First-principles data

PBEsol on HSE06 geometries gives a substitutional Cd atom ($\mathrm{Cd_{Ge}}$) in diamond-cubic Ge (at the measured lattice, charge 0, spin 1, about C3v symmetry, nucleus: Ge with 4 Ge at 2.41 to 2.45 Å, 2.41 Å from the atom with the most spin, mean of 3 alike) (remark: probably depends on the cell's size; sensitive to the k-mesh; the isotropic part lacks core polarization) an isotropic ⁷³Ge hyperfine coupling a of 0.45 MHz and an axial ⁷³Ge hyperfine coupling b (A∥ = a + 2b) of -0.24 MHz.